DFT results

Crystal, Space group, Theory, Photon energy hν at the 1 per micron onset of direct absorption [eV], Theoretical absorption onset energy minus bandgap [eV], Photon energy hν at the 10 per micron onset of direct absorption [eV], 589 nm absorption coefficient due to k-conserving transitions [per μm], Photovoltaic efficiency limit of a 0.5 μm film from direct optical transitions [%]
PbICl, "Pnma, #62", r²SCAN+rVV10 shifted to the HSE06 gap, 3.59, 0.05, 3.71, 0.00, 0.9
C18H8BrClF2O3, "P-1, #2", r²SCAN+rVV10 shifted to the HSE06 gap, 2.94, 0.05, 3.27, 0.00, 5.3
ZnCeCsS3, "Cmcm, #63", r²SCAN+rVV10 shifted to the HSE06 gap, 3.32, 0.05, 5.55, 0.00, 1.4
PtNa2H2F8, "C2/m, #12", r²SCAN shifted to the HSE06 gap, 4.85, 0.08, 7.18, 0.00, 0.0
C12H13B2N, "P-1, #2", r²SCAN+rVV10 shifted to the HSE06 gap, 3.46, 0.10, 3.60, 0.00, 1.3
P2O3F4, "Pcca, #54", r²SCAN+rVV10 shifted to the HSE06 gap, 7.93, 0.12, 10.22, 0.00, 0.0
TlLiHPO3, "C2, #5", r²SCAN+rVV10 shifted to the HSE06 gap, 5.28, 0.14, 5.30, 0.00, 0.0
MgH4C4O6, "C2/c, #15", r²SCAN shifted to the HSE06 gap, 6.07, 0.03, 6.38, 0.00, 0.0
ScKO2, "R-3m, #166", r²SCAN shifted to the HSE06 gap, 5.89, 0.53, 6.07, 0.00, 0.0
C32H22Cl2N2O4Pd, "P-1, #2", r²SCAN+rVV10 shifted to the HSE06 gap, 2.98, 0.06, 3.84, 0.00, 4.4
NaSF5, Pnma, r²SCAN shifted to the HSE06 gap, 7.06, 0.01, 7.12, 0.00, 0.0
C7H12N2O2, P-1, r²SCAN+rVV10 shifted to the HSE06 gap, 6.27, 0.13, 6.47, 0.00, 0.0